First-principles data

| Compound | Symmetry | System | Method | Remark | Result |
|---|---|---|---|---|---|
| L10 TaIr | - | +1.5% strain along [100], no Poisson relaxation | r2SCAN | - | average DOS within approximately ±0.2 eV of the Fermi level 0.718 states/eV per atom; Fermi velocity averaged over the Fermi surface 6.413 10⁵ m/s; energy relative to the unstrained structure 5.256 meV per atom; uniaxial stress σ (positive in tension) 6.841 GPa |
| rhombohedral BaHfBi2 | R-3m | biaxially strained by +2% in the (0001) plane | r2SCAN+SOC | - | average DOS within approximately ±0.2 eV of the Fermi level 0.229 states/eV per atom; Fermi velocity averaged over the Fermi surface 5.315 10⁵ m/s; energy relative to the unstrained structure 6.034 meV per atom; mean biaxial stress (tension positive) 1.396 GPa |
| trigonal Hf2MoSiC4 | P3m1 | ε_[1-100] = +2.25%, uniaxial | r2SCAN-L | - | average DOS within approximately ±0.2 eV of the Fermi level 0.299 states/eV per atom; energy relative to the unstrained structure 3.948 meV per atom; uniaxial stress σ (positive in tension) 4.162 GPa |
| PbGeSi | C2/m | on the lattice of SnGeSi | SOGGA | - | average DOS within approximately ±0.2 eV of the Fermi level 0.131 states/eV per atom |
| tetragonal Zr2CuH2 | I4/mmm | in the Zr2PdH2 lattice | vdW-DF2 | - | average DOS within approximately ±0.2 eV of the Fermi level 0.784 states/eV per atom |
| hcp Al | P6_3/mmc | ε_[0001] = +0.8%, uniaxial | vdW-DF2 | - | average DOS within approximately ±0.2 eV of the Fermi level 0.428 states/eV per atom; Fermi velocity averaged over the Fermi surface 15.33 10⁵ m/s; energy relative to the unstrained structure 0.170 meV per atom; uniaxial stress σ (positive in tension) 0.513 GPa |
| tetragonal Ca2ZnSn | P4/mmm | - | HSE06 | - | average DOS within approximately ±0.2 eV of the Fermi level 0.350 states/eV per atom; Fermi velocity averaged over the Fermi surface 7.667 10⁵ m/s; arithmetic mean of the Voigt and Reuss shear moduli 23.21 GPa; Young's modulus (Voigt–Reuss–Hill average) 57.44 GPa; elastic stiffness coefficient c11 73.20 GPa; elastic stiffness coefficient c12 3.73 GPa |
| cubic MgY3N | Pm-3m | biaxially strained by -1.5% in the (001) plane | HSE06 | doubtful: the average over energy may be far from the value at the Fermi level itself, and can even change the other way | average DOS within approximately ±0.2 eV of the Fermi level 0.816 states/eV per atom |
| rhombohedral PdPt2Bi2 | R-3m | (0001) plane strained biaxially by +2%, remaining dimensions unchanged | r2SCAN | - | average DOS within approximately ±0.2 eV of the Fermi level 0.419 states/eV per atom; energy relative to the unstrained structure 13.50 meV per atom; mean biaxial stress (tension positive) 4.770 GPa |
| MoIr3 | P63/mmc | +0.75% biaxial strain in the (0001) plane | r2SCAN | - | average DOS within approximately ±0.2 eV of the Fermi level 0.583 states/eV per atom; energy relative to the unstrained structure 3.415 meV per atom; mean biaxial stress (tension positive) 5.119 GPa |
| tetragonal CuSiP2 | I-42d | - | r2SCAN | - | average DOS within approximately ±0.2 eV of the Fermi level 0.541 states/eV per atom |
| tetragonal CaCuPN | P4/nmm | - | OFR2 | - | average DOS within approximately ±0.2 eV of the Fermi level 0.187 states/eV per atom |
| Mo4ZnSiC2 | P-6m2 | on the lattice of Mo4ZnGaC2 | HSE06 | doubtful: the average over energy may be far from the value at the Fermi level itself, and can even change the other way | average DOS within approximately ±0.2 eV of the Fermi level 0.362 states/eV per atom |
| hexagonal HfRhP | P-62m | in the TaRhP lattice | r2SCAN | - | average DOS within approximately ±0.2 eV of the Fermi level 0.458 states/eV per atom |
| LaPtGe2Si | I4mm | - | optB88-vdW | - | average DOS within approximately ±0.2 eV of the Fermi level 0.283 states/eV per atom |
| Ge3Si2C | I-4m2 | at 10 GPa | BEEF-vdW | - | average DOS within approximately ±0.2 eV of the Fermi level 0.029 states/eV per atom |
| hexagonal Mo4RuAlN2 | P-6m2 | in the Ti4RuAlN2 lattice | TM | - | average DOS within approximately ±0.2 eV of the Fermi level 0.881 states/eV per atom |
| InB3P2Sb2 | P-4m2 | - | r2SCAN+SOC | - | average DOS within approximately ±0.2 eV of the Fermi level 0.023 states/eV per atom |
| V2C | P-31m | - | LDA | - | average DOS within approximately ±0.2 eV of the Fermi level 0.537 states/eV per atom |
| tetragonal MgFePt2 | P4/mmm | biaxially strained by +0.5% in the (001) plane | PBEsol | - | average DOS within approximately ±0.2 eV of the Fermi level 0.517 states/eV per atom; Fermi velocity averaged over the Fermi surface 5.052 10⁵ m/s; near-E_F spin polarization -45.65 %; largest atomic spin magnetic moment 2.993 μB; energy relative to the unstrained structure 0.521 meV per atom; mean biaxial stress (tension positive) 1.240 GPa |
| cubic Y3Zr | Pm-3m | - | WC | - | average DOS within approximately ±0.2 eV of the Fermi level 1.464 states/eV per atom; Fermi velocity averaged over the Fermi surface 2.748 10⁵ m/s |
| rhombohedral ordered In0.4Al0.6As | R-3m | - | MGGAC | - | average DOS within approximately ±0.2 eV of the Fermi level 0.395 states/eV per atom |
| hexagonal Pt2B | P6_3/mmc | sheared by +1.12% between the [0001] and [11-20] axes | LDA | - | average DOS within approximately ±0.2 eV of the Fermi level 0.577 states/eV per atom; energy relative to the unstrained structure -0.016 meV per atom; shear stress -0.013 GPa |
| tetragonal AgB | I4/mmm | - | PBEsol | - | average DOS within approximately ±0.2 eV of the Fermi level 0.267 states/eV per atom; Fermi velocity averaged over the Fermi surface 8.599 10⁵ m/s; direction-averaged Drude plasma frequency 6.205 eV; in-plane Drude plasma frequency 6.770 eV; ω_p ∥ c 4.883 eV; direction-averaged resistivity scaling figure of merit (ρ_0λ) 11.31 10⁻¹⁶ Ω m² |
| cubic CaMgAgGa | F-43m | - | PBEsol+SOC | - | average DOS within approximately ±0.2 eV of the Fermi level 0.480 states/eV per atom; Fermi velocity averaged over the Fermi surface 7.341 10⁵ m/s |
| monoclinic CuAg3In2 | P2/m | - | SOGGA11 | - | average DOS within approximately ±0.2 eV of the Fermi level 0.328 states/eV per atom |
| rhombohedral NaMoCl6 | R-3 | ε_[0001] = +1%, uniaxial | LDA | - | average DOS within approximately ±0.2 eV of the Fermi level 0.724 states/eV per atom; near-E_F spin polarization 92.87 %; largest atomic spin magnetic moment 0.809 μB; energy relative to the unstrained structure 0.300 meV per atom; uniaxial stress σ (positive in tension) 0.358 GPa |
| hexagonal Ti3Mo3Ge2Si | P-62m | ε_[0001] = +1%, uniaxial | mBEEF | - | average DOS within approximately ±0.2 eV of the Fermi level 0.796 states/eV per atom; energy relative to the unstrained structure 0.798 meV per atom; uniaxial stress σ (positive in tension) 1.977 GPa |
| orthorhombic TiNb2TaC4 | Pmmm | - | LDA (VWN) | - | average DOS within approximately ±0.2 eV of the Fermi level 0.353 states/eV per atom |
| D022 NbGa3 | - | +1.6% strain along [001], no Poisson relaxation | r2SCAN+rVV10 | - | average DOS within approximately ±0.2 eV of the Fermi level 0.141 states/eV per atom; energy relative to the unstrained structure 3.186 meV per atom; uniaxial stress σ (positive in tension) 4.184 GPa |
| hexagonal MoS2 | P6_3mc | - | MS-PBEl | - | average DOS within approximately ±0.2 eV of the Fermi level 0.413 states/eV per atom |
| hexagonal Zr3Pt2LiZn3 | P-62m | - | HISS | - | average DOS within approximately ±0.2 eV of the Fermi level 0.399 states/eV per atom |